First-principles data

Task: estimate the MACE-MPA-0 (machine-learned potential) result for ScInAl2S6 (R3, #146).
Answer: formation energy -1.07 eV per atom